Within ωB97M-V/C-PCM//B3LYP-D4 with no outer waters, the aqueous equilibrium [Mn(H2O)6]³⁺ + C4H4O6²⁻ ⇌ [Mn(C4H4O6)(H2O)4]⁺ + 2 H2O (ligand, in any protonation state: L-tartrate) (remark: the same calculation in ωB97M-V/SMD missed its lab check) is found to have a log₁₀ K_bind (25 °C) of 44.4.
Within PBE0-D3(BJ)/SMD//B3LYP-D4 with 12 explicit outer waters, the formation of the neutral aqueous complex [RhCl3(H2O)3] from [RhCl2(H2O)4]⁺ and Cl⁻ with release of H2O (remark: the same calculation in ωB97M-V/SMD missed its lab check; the method's mean absolute error on like measurements is 3.3 log units) is found to have a log₁₀ K_bind (25 °C) of 2.6.
Within PBE0-D3(BJ)/SMD//B3LYP-D4 with 12 explicit outer waters, [Co(C2H3N3)(H2O)5]^3+ + C2H3N3 <=> [Co(C2H3N3)2(H2O)4]^3+ + H2O (aqueous) (ligand, in any protonation state: 1,2,4-triazole) (remark: the same calculation in ωB97M-V/SMD missed its lab check; the method's mean absolute error on like measurements is 3.3 log units) is found to have a log₁₀ K_bind (25 °C) of 6.6.
Within ωB97M-V/C-PCM//B3LYP-D4 with no outer waters, the aqueous complexation of the [Cu(H2O)4]⁺ cation by the C5H10NO2S⁻ anion to produce [Cu(C5H10NO2S)(H2O)2] + 2 H2O (ligand, in any protonation state: L-methioninate) (remark: the same calculation in ωB97M-V/SMD missed its lab check) is found to have a log₁₀ K_bind (25 °C) of 15.0.
[V(H2O)6]³⁺(aq) + C2O4²⁻(aq) ⇌ [V(C2O4)(H2O)4]⁺(aq) + 2 H2O (ligand, in any protonation state: oxalate) was studied in ωB97M-V/SMD//B3LYP-D4 with 12 explicit outer waters (remark: this method missed its lab check; the method's mean absolute error on like measurements is 2.5 log units), where its log₁₀ K_bind (25 °C) equals 8.1 and its standard Gibbs free energy of reaction at 25 °C equals -46.0 kJ mol⁻¹.
the reaction of [Zn(H2O)6]²⁺ with C5H7NO4²⁻ in water to give [Zn(C5H7NO4)(H2O)3] and 3 H2O (ligand, in any protonation state: L-glutamate) was studied in PBE0-D3(BJ)/SMD//B3LYP-D4 with no outer waters (remark: the same calculation in ωB97M-V/SMD missed its lab check; the method's mean absolute error on like measurements is 10.0 log units), where its log₁₀ K_bind (25 °C) equals 18.7.
the reaction of [Ba(H2O)9]²⁺ with C2H6O7P2²⁻ in water to give [Ba(C2H6O7P2)(H2O)7] and 2 H2O (ligand, in any protonation state: 1-hydroxyethane-1,1-diphosphonate) was studied in r2SCAN-D4/SMD//B3LYP-D4 with no outer waters (remark: the same calculation in ωB97M-V/SMD missed its lab check; the method's mean absolute error on like measurements is 10.1 log units), where its log₁₀ K_bind (25 °C) equals 8.9.
Within LC-ωPBE-D3(BJ)/SMD//B3LYP-D4 with no outer waters, the reaction of [Ba(H2O)9]²⁺ with C4H4O6²⁻ in water to give [Ba(C4H4O6)(H2O)6] and 3 H2O (ligand, in any protonation state: L-tartrate) (remark: the same calculation in ωB97M-V/SMD missed its lab check; the method's mean absolute error on like measurements is 10.4 log units) is found to have a log₁₀ K_bind (25 °C) of 5.2.
the aqueous complexation of [Cr(C3H2O4)(H2O)4]⁺ by C3H2O4²⁻ yielding [Cr(C3H2O4)2(H2O)2]⁻ + 2 H2O (ligand, in any protonation state: malonate) was studied in ωB97M-V/SMD//B3LYP-D4 with no outer waters (remark: this method missed its lab check; the method's mean absolute error on like measurements is 9.3 log units), where its log₁₀ K_bind (25 °C) equals 20.3 and its standard Gibbs free energy of reaction at 25 °C equals -116.0 kJ mol⁻¹.
Within PBE0-D3(BJ)/SMD//B3LYP-D4 with no outer waters, the aqueous equilibrium [Rh(H2O)6]³⁺ + C3H3N2⁻ ⇌ [Rh(C3H4N2)(OH)(H2O)4]²⁺ + H2O (ligand, in any protonation state: imidazole) (remark: the same calculation in ωB97M-V/SMD missed its lab check; the method's mean absolute error on like measurements is 10.0 log units) is found to have a log₁₀ K_bind (25 °C) of 36.4.
Within r2SCAN-D4/SMD//B3LYP-D4 with no outer waters, the displacement of 2 H2O from aqueous [Sn(C3H2O4)(H2O)2] by C3H2O4²⁻ to form [Sn(C3H2O4)2]²⁻ (ligand, in any protonation state: malonate) (remark: the same calculation in ωB97M-V/SMD missed its lab check; the method's mean absolute error on like measurements is 10.1 log units) is found to have a log₁₀ K_bind (25 °C) of 11.8.
Within ωB97M-V/SMD//B3LYP-D4 with no outer waters, the association of the [Cu(H2O)6]²⁺ and C6H6NO6³⁻ ions in water to form [Cu(C6H6NO6)(H2O)2]⁻ with loss of 4 H2O (ligand, in any protonation state: nitrilotriacetate) (remark: this method missed its lab check; the method's mean absolute error on like measurements is 9.3 log units) is found to have a log₁₀ K_bind (25 °C) of 34.5 and a standard Gibbs free energy of reaction at 25 °C of -197.1 kJ mol⁻¹.